First-principles data

A surface Co atom (bonded to 9 Co, and to O and C of the adsorbate; 0.1 Å above the adsorbate-free surface's top heavy atom) beside the adsorbed product of the step OMe* → O* + CH3* (earlier: OMe is adsorbed alone) on clean (0001) surface of cobalt (coverage 1.19 per nm²) was studied in r2SCAN ΔSCF on r2SCAN+rVV10 geometries (remark: its calibration, in a metal, may not carry over; the product may have lower forms; about the mean of a spin-split line), where its core-level Co 2p3/2 binding energy (from the Fermi level, calibrated to one measured line) equals 778.37 eV.